First-principles data

We ran HSE06 on r2SCAN+rVV10 geometries on Hf0.5Zr0.5O2 with the monoclinic P21/c structure, Al acceptors on 6.25% of the cation sublattice, O-site vacancies (1.56%) providing charge compensation (clamped to the polar phase's (001) plane at -3% biaxial strain, in its own lowest orientation, one quasi-random Hf15Zr15Al2O63 cell) (remark: not checked against measurements) and found that its ΔE relative to the polar Pca2_1 film is -51.2 meV per formula unit.

When polar orthorhombic (Pca21) HfO2 with Ba on 3.12% of the cation sites and compensating vacancies on 1.56% of the O sites (clamped to the polar phase's (001) plane at 0% biaxial strain, in its own lowest orientation, one quasi-random Hf31BaO63 cell) is calculated with GGA-PBEsol (remark: not checked against measurements), the ΔE relative to the polar Pca2_1 film is 0.0 meV per formula unit.

We ran GGA-PBEsol on monoclinic (P21/c) HfO2 (clamped to the polar phase's (001) plane at -1% biaxial strain, in its own lowest orientation) (remark: not checked against measurements) and found that its ΔE relative to the polar Pca2_1 film is -52.2 meV per formula unit.

When ZrO2 (T phase, P42/nmc symmetry) (clamped to the polar phase's (001) plane at -3% biaxial strain, in its own lowest orientation) is calculated with r²SCAN (remark: the same calculation in r2SCAN+rVV10 missed its lab check), the ΔE relative to the polar Pca2_1 film is -7.3 meV per formula unit.

We ran HSE06 on r2SCAN+rVV10 geometries on Gd-doped antipolar orthorhombic Pbca ZrO2 with 6.25% Gd on the cation sites and 1.56% charge-compensating O vacancies on the O sites (clamped to the polar phase's (001) plane at -1% biaxial strain, in its own lowest orientation, one quasi-random Zr30Gd2O63 cell) (remark: not checked against measurements) and found that its ΔE relative to the polar Pca2_1 film is -4.5 meV per formula unit.

When polar orthorhombic (Pca21) ZrO2 with Ba on 3.12% of the cation sites and compensating vacancies on 1.56% of the O sites (clamped to the polar phase's (111) plane at 0% biaxial strain, in its own lowest orientation, one quasi-random Zr31BaO63 cell) is calculated with DFT-LDA (remark: not checked against measurements), the ΔE relative to the polar Pca2_1 film is 0.0 meV per formula unit.

When the tetragonal (P42/nmc) phase of Hf0.5Zr0.5O2 doped with Ca on 3.12% of cation sites, with 1.56% of the O sites vacant for charge compensation (clamped to the polar phase's (111) plane at 0% biaxial strain, in its own lowest orientation, one quasi-random Zr16Hf15CaO63 cell) is calculated with HSE06 on r2SCAN+rVV10 geometries (remark: the same calculation in r2SCAN+rVV10 missed its lab check), the ΔE relative to the polar Pca2_1 film is 38.6 meV per formula unit.

When Pca2₁ ZrO2 with 6.25% Sc on cation sites, compensated by vacancies on 1.56% of O sites (clamped to the polar phase's (111) plane at 0% biaxial strain, in its own lowest orientation, one quasi-random Zr30Sc2O63 cell) is calculated with HSE06 on r2SCAN+rVV10 geometries (remark: not checked against measurements), the ΔE relative to the polar Pca2_1 film is -0.3 meV per formula unit.

We ran r2SCAN+rVV10 on tetragonal (P42/nmc) Hf0.5Zr0.5O2 doped with 6.25 at.% Ti (cation basis) (clamped to the polar phase's (111) plane at +1% biaxial strain, in its own lowest orientation, one quasi-random Hf15Zr15Ti2O64 cell) (remark: this method missed its lab check) and found that its ΔE relative to the polar Pca2_1 film is 34.2 meV per formula unit.

When antipolar orthorhombic (Pbca) Hf0.5Zr0.5O2 with Y on 6.25% of the cation sites and compensating vacancies on 1.56% of the O sites (clamped to the polar phase's (001) plane at -1% biaxial strain, in its own lowest orientation, one quasi-random Hf15Zr15Y2O63 cell) is calculated with GGA-PBEsol (remark: not checked against measurements), the ΔE relative to the polar Pca2_1 film is -14.4 meV per formula unit.

We ran r²SCAN on Pca2₁ ZrO2 with 3.12% Mg on cation sites, compensated by vacancies on 1.56% of O sites (clamped to the polar phase's (111) plane at -2% biaxial strain, in its own lowest orientation, one quasi-random Zr31MgO63 cell) (remark: not checked against measurements) and found that its ΔE relative to the polar Pca2_1 film is 0.0 meV per formula unit.

We ran HSE06 on r2SCAN+rVV10 geometries on the tetragonal (P42/nmc) phase of Hf0.5Zr0.5O2 doped with Sc on 6.25% of cation sites, with 1.56% of the O sites vacant for charge compensation (clamped to the polar phase's (001) plane at -1% biaxial strain, in its own lowest orientation, one quasi-random Hf15Zr15Sc2O63 cell) (remark: the same calculation in r2SCAN+rVV10 missed its lab check) and found that its ΔE relative to the polar Pca2_1 film is 35.4 meV per formula unit.